Formula; Space group; System; Method; Remark; Result
BaAlSi; P-6m2, No. 187; calcium on the barium site, site fraction 1/8; DFT (PBEsol); -; substitution energy 0.2 eV
alpha-quartz GeO2; P3221; (0001) surface, 5.7 Å film; DFT (PBE); -; electron affinity 6.3 eV
Ni2Cu3Ag; Amm2, No. 38; -; EAM (force field); -; "transverse speed of sound in a polycrystal 1.825 km/s; elastic Debye temperature 262.8 K"
AlGa2As3; P3m1, No. 156; (11-20) surface plane, t_film = 8.0 Å; DFT-LDA; -; computed band gap 1.1 eV
HfWO4; P-1; -; DFT (PBE); -; volume 11 Å³/atom
Ta3Nb2C5; C2/m; neutral Ta-on-Nb antisite, 30-atom cell; DFT (PBE); -; density of states within about 0.4 eV of the Fermi level 0.324 states/eV per atom
LaI3; R-3, No. 148; freestanding sheet, 2-layer; PBE+D3(BJ); -; electron affinity 3.7 eV
rhombohedral BiAlO3; -; (11-20) surface plane, t_film = 10.7 Å; DFT (PBEsol); -; ionization potential 5.9 eV
Al3SbAs2; P3m1, No. 156; neutral hydrogen interstitial, 24-site supercell; DFT (PBEsol); -; computed gap between filled and empty levels 0.000 eV
CrSn2; -; (0001) slab, thickness ~7 Å, W replacing the outermost Cr atoms; DFT (PBEsol); -; "mean distance to the nearest neighbour 2.805 Å; height between the outermost atoms 5.300 Å; distance from a replaced site to the nearest atom of the rest of the film 2.664 Å"
ZnSiN2; P3m1, No. 156; -; DFT (PBEsol); doubtful; mean electronic relative permittivity 5.953
Ga4Te2SeS; P3m1, No. 156; neutral gallium interstitial, pure-element reservoirs, 32-atom supercell; r²SCAN+D3(BJ); doubtful: it includes the strain energy of another functional's geometry; formation energy 1.6 eV